{"formula": "gaseous TaF5 in the saturated vapor over solid Ta4F20", "case": "molecular crystal, space group C2/m, 1 formula unit per primitive cell", "xc": "r²SCAN+rVV10//rev-vdW-DF2", "remark": "the same calculation in rev-vdW-DF2 missed its lab check on differences between like compounds; melting and decomposition are ignored; a very soft mode may overstate the entropy and pressure", "mole fraction (at the temperature where the vapor pressure is 1 Torr)": 0.45}
{"formula": "loss of one N atom from adsorbed CH2N to the Mo(110) surface, leaving CH2* and N*", "xc": "rev-vdW-DF2", "remark": "not checked against measurements", "reaction energy (each species adsorbed separately) [eV]": -0.56}
{"formula": "the aqueous cleavage of the Si-O bond of Si(NH2)(OH)2-OSiH3 (a cluster model of silicon oxynitride) by water (helped by H3PO4)", "case": "3 further explicit waters, etchant at 1 mol/L, associative path", "xc": "PBE0-D3(BJ)/SMD//B3LYP-D4", "remark": "this method missed its lab check; probably overstates the barrier, as another protonated group would leave first", "Gibbs energy barrier at 25 °C (largest rise from the reactants or any minimum reached first, even off the path) [kJ/mol]": 59.6, "log10 of the Eyring rate per bond in s⁻¹ (25 °C, 1 mol/L of etchant)": 2.4}
{"formula": "hydroxylated (0001) surface of α-Al2O3 with a bridging OH density of 15.3 nm⁻²", "case": "reaction O-H* + O-BCl2* → (O)2BCl* + HCl (later ligand exchange; following O-H* + BCl3 → O-BCl2* + HCl; the grafted B is bonded to one O of the surface), 1.37 nm² cell", "xc": "HSE06-D3(BJ)//r²SCAN+rVV10", "remark": "r2SCAN+rVV10 missed its lab check on barriers", "activation barrier [eV]": 0.45, "reverse barrier (from the adsorbed products) [eV]": 0.88, "overall barrier (largest rise from any state to a later one, desorption included) [eV]": 0.63}
{"formula": "CH3C(O)OOH + Si(OH)(AsH2)(SiH3)2 → CH3COOH + Si(OH)(AsH2)(SiH3)(OSiH3) (in water)", "case": "undissociated molecules at 1 mol/L in pure water, no explicit solvent", "xc": "LC-ωPBE-D3(BJ)/SMD//B3LYP-D4", "remark": "checked against only a few measurements", "Gibbs energy of reaction at 25 °C [kJ/mol]": -516.0}
{"formula": "amorphous HfO2 with 6.7 OH per 100 Å² of surface", "case": "tetrakis(dimethylamido)titanium adsorbed, 1.19 nm² cell", "xc": "ωB97M-V//r²SCAN+rVV10", "remark": "not checked against measurements; includes a rearrangement of the surface; one patch of a glass that a learned potential made", "molecular adsorption energy (negative if bound) [eV]": -1.70}
{"formula": "Ruddlesden-Popper Ca4Sn3O10", "case": "stress-free, space group P21/c, the ideal Ruddlesden-Popper cell's axes a ≤ b", "xc": "LDA", "remark": "the same calculation in r2SCAN+rVV10 missed its lab check; the Ruddlesden-Popper cell can't hold tilts that may lower it", "soft-mode frequency along a [cm-1]": 307, "soft-mode frequency along b [cm-1]": 307, "soft-mode frequency along c [cm-1]": 158, "soft-mode share of the ionic permittivity along a": 0.16, "soft-mode share of the ionic permittivity along b": 0.16, "soft-mode share of the ionic permittivity along c": 0.11}
{"formula": "slab model of the orthorhombic Pca21 Hf0.5Zr0.5O2 (011) surface (free-standing, 8 cation layers)", "case": "polar axis c, Hf and Zr in alternate planes, with 1 × (O²⁻ added on the positive face and O²⁻ taken off on the negative face) per 37 Å² cell", "xc": "PBEsol on r²SCAN+rVV10 geometries", "remark": "not checked against measurements", "energy of the crystal that it was cut from relative to the bulk monoclinic (P21/c) phase [meV per cation]": 55.2}
{"formula": "amorphous In-Ga-Zn oxide (In:Ga:Zn = 4:2:3)", "case": "Ga atom (bonded to 4 O; 3.12 Å from the defect) at interstitial H (charge -1; as a hydroxyl; nearest metals Zn at 2.6 Å, In at 2.6 Å, In at 2.7 Å, Ga at 2.8 Å and Ga at 3.1 Å)", "xc": "r²SCAN", "remark": "such values missed their lab check; a learned potential made the glass; it may ionize in a larger cell; metals trap two of the electrons, and in HSE06 such forms are almost never as stable as charge +1; the sign means little, as η is near 1", "quadrupole coupling C_Q of ⁷¹Ga [MHz]": -8.3, "field-gradient asymmetry η": 0.92}
{"formula": "a-InGaZnO4 at a low density of 4.75 g/cm³", "case": "Zn atom (bonded to 4 O; 2.27 Å from the defect) at interstitial H (charge -1; as a hydroxyl; nearest metals Zn at 2.3 Å, Ga at 2.3 Å, In at 2.6 Å, In at 2.8 Å and In at 2.8 Å)", "xc": "r²SCAN", "remark": "not checked against measurements; a learned potential made the glass; it may ionize in a larger cell; metals trap two of the electrons, and in HSE06 such forms are almost never as stable as charge +1; includes a lasting rearrangement of the glass; without the cell's charged background, about 0.2 eV higher per unit of positive charge; with the core hole its sign may differ", "initial-state Zn 1s binding-energy shift (relative to its element's mean in the defect-free film) [eV]": -0.50, "initial-state Zn 1s binding-energy shift (relative to the same atom without the defect) [eV]": -0.72}
{"formula": "isolated system of one neutral chlorine atom and one neutral zirconium atom", "case": "lowest electronic state found, head-on collision, by centre-of-mass energy", "xc": "scalar-relativistic ωB97M-V", "remark": "not checked against measurements", "distance of closest approach (at 1000 eV) [Å]": 0.541, "distance of closest approach (at 3000 eV) [Å]": 0.3688}
{"formula": "the gas-phase reaction Ta((CH3)3CN)(N(CH3)2)3 → TaH((CH3)3CN)(N(CH3)2)2 + CH3NCH2", "xc": "CCSD(T)//PBE0-D3(BJ)", "remark": "the same calculation in ωB97M-V missed its lab check on main-group barriers; the saddle lies below the separated products", "activation enthalpy at 298 K (one step) [kJ/mol]": 181.9}
{"formula": "otherwise H-terminated Si(110)", "case": "band of the Si-Cl stretch of Cl bonded to Si (mixed with the motion of the slab's own bonds; one mode per cell) at the reacting site before the step Cl* + H* → HCl(g) (at two bonded surface atoms (Si-Cl and Si-H)), 1.3 nm² cell", "xc": "GGA-PBEsol", "remark": "not checked against measurements; rough, from few k-points", "infrared intensity (per cell, summed over both in-plane directions) [km/mol]": 62}
{"formula": "Al(N(CH3)2)2F adsorbed on the Al/Co-terminated CoAl(110) surface", "xc": "r²SCAN+rVV10//rev-vdW-DF2", "remark": "the same calculation in rev-vdW-DF2 missed its lab check; the slab's lower magnetic state isn't used", "adsorption energy (negative if bound) [eV]": -2.70, "formation energy (against Al(s), CH4(g), NH3(g), HF(g) and H2(g)) [eV]": -0.26}
{"formula": "polar o-Hf0.5Zr0.5O2 with 12.5% of the cations replaced by Cr and 3.12% of the O sites left vacant as compensation", "case": "stress-free, one quasi-random Hf14Zr14Cr4O62 cell", "xc": "GGA-PBEsol", "remark": "not checked against measurements", "mean optical permittivity": 5.55}
{"formula": "tricarbonyl(2,3-dimethylbutadiene)ruthenium adsorbed on amorphous SiO2 with 2.1 OSiMe3 and 2.1 OH per nm²", "case": "coverage 0.69 per nm², intact", "xc": "r²SCAN+rVV10", "remark": "one small patch, and a learned potential made the glass; the surface is metastable, as it has a lower form", "shortest nonbonded distance from adsorbate H to surface O [Å]": 2.52}
{"formula": "clean NiSi(010) (Pnma setting, b the shortest axis)", "case": "C atom (bonded to 3 H and In; one of 2 alike) of intact adsorbed InMe3, coverage 0.89 per nm²", "xc": "r²SCAN ΔSCF on r²SCAN+rVV10 geometries", "remark": "its lab check passed, but had no case like this; the thin slab distorts; the surface is metastable, as it has a lower form; partly dissociated, with a bond stretched by over 18%; at best metastable, as a reacted form is lower", "core-level C 1s binding energy (from the Fermi level, calibrated to one measured line) [eV]": 283.27}
{"formula": "amorphous ternary oxide containing indium and zinc in a mole ratio of 1 to 2", "case": "Zn atom (bonded to 4 O; 2.83 Å from the defect) at interstitial H (charge -1; as H on metal; nearest metals Zn at 1.5 Å, In at 2.2 Å, Zn at 2.5 Å, In at 2.6 Å and Zn at 2.8 Å)", "xc": "r²SCAN", "remark": "not checked against measurements; a learned potential made the glass; usually not the lowest form at this charge; includes a lasting rearrangement of the glass; without the cell's charged background, about 0.2 eV higher per unit of positive charge; with the core hole its sign may differ", "initial-state Zn 1s binding-energy shift (relative to its element's mean in the defect-free film) [eV]": 0.25, "initial-state Zn 1s binding-energy shift (relative to the same atom without the defect) [eV]": -0.17}
{"formula": "loss of Cl⁻ from SiHCl2I on gas-phase electron attachment to leave neutral SiHClI", "xc": "r²SCAN-D4//ωB97X-D3(BJ)", "remark": "not checked against measurements", "thermochemical threshold energy at 0 K [eV]": 0.90}
{"formula": "aqueous cleavage of the Si-O bond of SiF3-OSi(CH3)3 (a cluster model of a silylated oxide or low-k film) by acid hydrolysis with H3O⁺", "case": "3 further explicit waters, etchant at 1 mol/L, associative path", "xc": "LC-ωPBE-D3(BJ)/SMD//B3LYP-D4", "remark": "this method missed its lab check; a structure keeps a stray imaginary mode", "Gibbs energy of the third intermediate relative to the separated reactants (adduct, 25 °C) [kJ/mol]": 53.2}
{"formula": "dissociative attachment process e + GeFCl3 → F + GeCl3⁻ in the gas phase", "xc": "r²SCAN-D4//ωB97X-D3(BJ)", "remark": "not checked against measurements", "thermochemical threshold energy at 0 K [eV]": 1.27}
{"formula": "gaseous Ga(CF3)2", "case": "name: bis(trifluoromethyl)gallium", "xc": "ωB97M-V//ωB97X-D3(BJ)", "root-mean-square radius of the extra electron's orbital in the relaxed anion [Å]": 1.9}
{"formula": "polar orthorhombic (Pca21) HfO2 with Lu on 6.25% of the cation sites and Nb on 6.25% of the cation sites", "case": "stress-free, one quasi-random Hf28Lu2Nb2O64 cell, uniform polarization reversal with oxygen crossing the cation planes, through Pbcm", "xc": "r²SCAN", "remark": "the same calculation in r2SCAN+rVV10 missed its lab check; real films switch at far lower fields", "intrinsic coercive field from the path's steepest slope (forward) [MV/cm]": 18.2, "intrinsic coercive field from the path's steepest slope (backward) [MV/cm]": 18.1}
{"formula": "4H-silicon carbide", "case": "boron–vacancy defect pair (B_Si–Vac_C), on the hexagonal site of C and the quasi-cubic site of Si, net spin 0 μB at charge +1 and 1 μB at charge 0, in a metastable form at charge +1", "xc": "DD-r²SCAN", "remark": "such values missed their lab check", "vertical emission energy if radiative (electron capture at charge +1) [eV]": 0.83, "vertical photoionization energy (electron release from charge 0) [eV]": 1.82, "vertical emission energy if radiative (hole capture at charge 0) [eV]": 1.68, "vertical photoionization energy (hole release from charge +1) [eV]": 2.67}
{"formula": "the gas-phase reaction SiMe3(NEt2) + H2O → SiMe2(NEt2)(OH) + CH4", "xc": "r²SCAN-D4//PBE0-D3(BJ)", "remark": "not checked against measurements; the barrier from the reactants' complex may be much higher", "activation enthalpy at 298 K (one step, from separated reactants) [kJ/mol]": 167.6}
{"formula": "the N-terminated rock-salt TaN(111) / fcc Al(111) junction", "case": "listed from the bottom up, matched at 13:16 surface cells, strained by up to 0.4%, each crystal's close-packed rows turned from the last one's by 14°", "xc": "LAK + Landauer transport", "remark": "the same calculation in r2SCAN missed its lab check on sharp joins of pure metals; an idealized interface", "specific resistance [fΩ m²]": 4.01, "mean electron reflection probability (incident from the lower TaN) [%]": 87.2, "mean electron reflection probability (incident from the upper Al) [%]": 84.6, "Landauer conductance per area [×10¹⁵ S/m²]": 0.2141}
{"formula": "scandium-doped wurtzite AlN (16.7% of cation sites)", "case": "(0001) film at -1% biaxial strain, one quasi-random Al40Sc8N48 cell", "xc": "LDA", "remark": "the same calculation in r2SCAN+rVV10 missed its lab check", "electromechanical coupling kt² [%]": 10.9}
{"formula": "gaseous CuC9H19N2O in the saturated vapor over solid Cu2(C9H19N2O)2 (C9H19N2O has SMILES CCOC(=NC(C)C)[N-]C(C)C)", "case": "molecular crystal, space group P21/c, 2 formula units per primitive cell", "xc": "r²SCAN-D4//rev-vdW-DF2", "remark": "the same calculation in rev-vdW-DF2 missed its lab check on differences between like compounds; melting and decomposition are ignored; this method overstates metal-organics' vapor pressures, on average over tenfold; a very soft mode may overstate the entropy and pressure", "mole fraction (at the temperature where the vapor pressure is 1 Torr)": 8.3e-27}
{"formula": "2H-tungsten disulphide", "case": "titanium substituting for tungsten", "xc": "r²SCAN+rVV10 with HSE06 band edges", "remark": "this method missed its lab check", "highest stable charge [e]": 0.00, "lowest stable charge [e]": -2}
{"formula": "gas-phase reaction Al(CH3CH(CH2)CH3)I2 → Al(CH3)I2 + CH3CHCH2", "xc": "ωB97M-V//PBE0-D3(BJ)", "remark": "this method missed its lab check on main-group barriers", "activation enthalpy at 298 K (one step) [kJ/mol]": 148.7}
{"formula": "V_O in Pt(111)/a-HfO2/Pt(111)", "case": "3.7 Å from the electrode's outer plane at interface 2, in the amorphous HfO2, at a site bonded to 4 Hf, 9.9×10¹³ per cm²", "xc": "r²SCAN", "remark": "one site in one model; includes another atom's leaving its site; includes a wider rearrangement of the stack; another form of the defect shifts it differently; only its sign was checked against measurements", "shift of the electron barrier (positive if the effective work function rises) [eV]": -0.99}
{"formula": "the gas-phase dissociative ionization e⁻ + AsH2(NMe2) → AsH(NMe2) + H⁺ + 2 e⁻", "xc": "ωB97M-V//ωB97X-D3(BJ)", "remark": "not checked against measurements", "thermochemical threshold energy at 0 K [eV]": 16.29}